Computed values

Cr₅F₁₈Li₃Nb in No. 150 / r²SCAN+U / energy of formation: -2.94 eV/atom
Fe₃O₄ (ferrosoferric oxide) in No. 141 / hybrid DFT (HSE06) / band gap by HSE06: 0.67 eV
AuNSr₂ in No. 63 / DFT (PBE) / net moment: 0.00 μB/atom
CsCuSe₃Zn₂ in No. 40 / r²SCAN+rVV10 / energy of formation: -0.82 eV/atom